Calculated properties

[HSE06 on r²SCAN geometries] amorphous InGaZnO4 of low density (5.24 g/cm³), O atom (bonded to 1 In, 1 Ga and 1 Zn at 1.80 to 2.12 Å), defect-free, quenched sample 5 (remark: such values missed their lab check; a learned potential made the glass): electric quadrupole coupling constant C_Q of the O-17 nucleus = 5.79 MHz